r2SCAN+rVV10//rev-vdW-DF2 predicts that adsorbed AlHI₂ on Al/Ni-terminated NiAl(110) (remark: the same calculation in rev-vdW-DF2 missed its lab check) has an adsorption energy (negative if bound) of -2.50 eV and a formation energy (against Al(s), HI(g) and H2(g)) of -3.96 eV.

r2SCAN with a full core hole predicts that an O atom (of a hydroxyl; neighbours In at 2.23 Å (which has 6 O), In at 2.28 Å (6 O), In at 2.38 Å (6 O), In at 2.58 Å (6 O); H at 0.970 Å; 0.97 Å from the defect) at interstitial H (charge +1; as a hydroxyl; nearest metals In at 2.5 Å, In at 2.5 Å, In at 2.6 Å, In at 2.7 Å and In at 2.8 Å) in glassy In₂O₃ (1 eV line broadening, absolute energy scale set by the measured peak of ZnO) (remark: such values missed their lab check; a learned potential made the glass) has an onset of the O K-edge absorption (where the cross-section reaches 0.25 Mb) of 533.48 eV, a centroid of the O K-edge absorption (over 528 to 548 eV) of 539.23 eV, a peak energy of the O K-edge absorption (1st of 2 peaks) of 535.6 eV and a peak energy of the O K-edge absorption (2nd of 2 peaks) of 539.5 eV.

ωB97M-V//ωB97X-D3(BJ) predicts that gaseous B2H6 (name: diborane) has a change in the cation's energy on relaxing from the neutral's geometry of -0.72 eV.

DLPNO-CCSD(T)/CBS//B3LYP-D4 plus ωB97M-V/SMD solvation gives the aqueous cleavage of the Si-N bond of SiCl(OH)2-NHSiH3 (a cluster model of nitride with leftover Cl) by HF2⁻ (3 further explicit waters, etchant at 1 mol/L) (remark: this method missed its lab check) a Gibbs energy of the reactant complex relative to the separated reactants (25 °C) of 9.3 kJ/mol and a Gibbs energy of the product complex relative to the separated reactants (25 °C) of -57.1 kJ/mol.

HSE06-D3(BJ)//r2SCAN+rVV10 gives the etch step (*Ge)2(*SiH)GeH + Cl(g) → (*Ge)2(*SiH)Ge• + HCl(g) (Cl• taking H) on (100)-oriented Si₀.₅Ge₀.₅ with a 2×1 surface whose dimer atoms each carry one H (1.22 nm² supercell) (remark: not checked against measurements; one random arrangement of the alloy) a desorption energy of the gaseous product of 0.26 eV.

PBEsol on HSE06 geometries gives the point defect Ti_{Hf} in monoclinic HfO₂ (q = +1, S = 1/2, approximately C1 symmetry) a net spin on all the Hf atoms of -0.04 electrons, a net spin on all the O atoms of 1.07 electrons and a net spin on all the Ti atoms of -0.03 electrons.

r2SCAN-D4//ωB97X-D3(BJ) predicts that the gas-phase electron–CClI₃ collision process yielding the CI₃⁺ fragment ion, a neutral Cl atom and 2 free electrons has a thermochemical threshold energy at 0 K of 10.03 eV.

RPBE-D3//r2SCAN+rVV10 predicts that clean Cu₂O(111) with adsorbed H₂O (not dissociated, surface concentration 0.81E14 cm-2) has an adsorption energy (negative if bound) of -0.92 eV.

scalar-relativistic CCSD(T) predicts that the carbon–cadmium neutral-atom pair in isolation (lowest electronic state found, head-on collision, vs. center-of-mass energy) (remark: not checked against measurements) has a distance of closest approach (at 1000 eV) of 0.4174 Å and a distance of closest approach (at 3000 eV) of 0.2676 Å.

B3LYP-D4/C-PCM gives the fourth intermediate in the aqueous cleavage of the Si-O bond of SiF2-O in the ring SiF2O(SiH2O)3 (a cluster model of SiO2) by HF (3 further explicit waters, etchant at 1 mol/L, associative path; at this point: adduct) a Si-O distance (bond to the leaving group) of 1.943 Å.

HSE06-D3(BJ)//r2SCAN+rVV10 gives the reaction Hf* + 4 F* + 4 HI(g) → Hf vacancy + HfI4(g) + 4 HF(g) at a top Hf atom (originally bonded to 6 F) on (100) HfF₄ (surface unit cell of 1.52 nm²) (remark: r2SCAN+rVV10 missed its lab check on which materials etch) an overall reaction energy per atom removed of 4.05 eV.

HSE06 gives the point defect In_{Zr} in monoclinic ZrO₂ in P2₁/c, #14 (in the q = -1 charge state) a distance from In to O (the 4th nearest O) of 2.24 Å, a stretching force constant between In and O (the 4th nearest O) of 2.6 eV/Å², a distance from In to O (the 5th nearest O) of 2.25 Å, a stretching force constant between In and O (the 5th nearest O) of 2.3 eV/Å², a distance from In to O (the 6th nearest O) of 2.27 Å and a stretching force constant between In and O (the 6th nearest O) of 1.0 eV/Å².